Simulation summary

Within DFT-PBEsol, LaPdSn2 (space group Cmcm) is found to have an energy of formation of -0.83 eV per atom.
MgHf₂In₃ (space group P4/mmm, tetragonal) was studied in DFT-PBEsol, where its energy of formation equals -0.17 eV per atom.
Within SCAN, YLuS₃ (space group Cmcm, orthorhombic) (remark: doubtful: it includes the strain energy of another functional's geometry) is found to have an energy of formation of -2.39 eV per atom.
HfTiSnS6 (space group Cm) was studied in r2SCAN+rVV10, where its energy of formation equals -1.31 eV per atom.
Mo₂VSe₆ (space group Cm, monoclinic) was studied in r2SCAN+D3(BJ), where its energy of formation equals -0.75 eV per atom.
Ir4Cu (space group I4/m) was studied in SevenNet-l3i5 (machine-learned potential), where its energy of formation equals 0.06 eV per atom.
Hf₂Zr₄PtAu₃Ni₂Al₆ (space group Cm, monoclinic) was studied in DFT-PBEsol, where its energy of formation equals -0.74 eV per atom.
Within DFT-PBEsol, SnGeO₄ (space group C2/m, monoclinic) is found to have an energy of formation of -1.64 eV per atom.
Within DFT-PBEsol, Fe3Pt6Mn2Ni (space group C2/m) (remark: not the ground state) is found to have an energy of formation of -0.19 eV per atom.
Sc3RhNi2SiGe2 (space group Amm2) was studied in DFT (LDA) (remark: doubtful: it includes the strain energy of another functional's geometry), where its energy of formation equals -0.95 eV per atom.
Within MACE-MPA-0 (machine-learned potential), Rh₈Ni (space group I4/mmm, tetragonal) is found to have an energy of formation of 0.02 eV per atom.
Nb₅W₄Mo (space group P4/mmm, tetragonal) was studied in vdW-DF2 (remark: doubtful: it includes the strain energy of another functional's geometry), where its energy of formation equals -0.01 eV per atom.
Within WC, TiVMoPt (space group F4̄3m, cubic) (remark: doubtful: it includes the strain energy of another functional's geometry) is found to have an energy of formation of -0.43 eV per atom.
Ga₇P₃As₂Sb₂ (space group Cm, monoclinic) was studied in DFT-PBEsol, where its energy of formation equals -0.26 eV per atom.
Ga3BN4 (space group P-43m) was studied in RPA@r2SCAN, where its energy of formation equals -0.59 eV per atom.
Within PET-OMAD-S (machine-learned potential), Tl₃In₅Te₄ (space group P3m1, trigonal) is found to have an energy of formation of -0.19 eV per atom.